Simulation summary

According to DFT-PBE, a (0 1 0) slab of Pd1 Si2 Ti1 in P21/m (7.1 Å film) has an avg. NN distance r_NN of 2.440 angstrom, a film thickness (nucleus to nucleus) of 5.619 angstrom and a shortest interatomic distance of 2.339 angstrom. At the DFT-PBE level, Zn substituting for In (site 2 of 3) in In3Ga5N8 in P3m1 (16.7% Zn) shows a lattice constant a of 3.328 angstrom, a length of lattice vector c of 21.86 angstrom, an avg. dopant–NN distance (4 neighbors) of 2.039 angstrom and a volume change per atom of -1.855 %. At the DFT-r2SCAN level, a (11-20) slab of nickel(II) metaphosphate in P-31m (6.7 Å film) (remark: not the ground state) shows a CBM depth below vacuum of 5.43 eV. According to MACE-MPA-0+D3(BJ) (machine-learned potential), a (0 1 0) slab of bismuth antimonate in Cmmm (14.9 Å film) has a specific surface energy of 0.56 J/m2. At the PET-OMAD-S (machine-learned potential) level, WC in Fm-3m shows a maximum zone-centre vibrational frequency of the computational cell of 565.2 cm-1. At the DFT-PBEsol level, O6 Pb2 S1 Se1 in Pm shows a theoretical density of 6.870 g cm⁻³, an avg. NN distance r_NN of 1.813 angstrom, a lattice constant a of 4.495 angstrom, a unit-cell edge length b of 5.408 angstrom, a length of lattice vector c of 6.445 angstrom and a β (conventional cell) of 106.5 deg. According to DFT-r2SCAN, a (11-20) slab of Al2 N1 P1 in P3m1 (5.2 Å film) has a CBM depth below vacuum of 3.71 eV. At the rev-vdW-DF2 level, Bi2 Ge1 Se2 Te2 in R3m shows a harmonic average of the effective mass of holes over crystal directions of 0.878 m_0.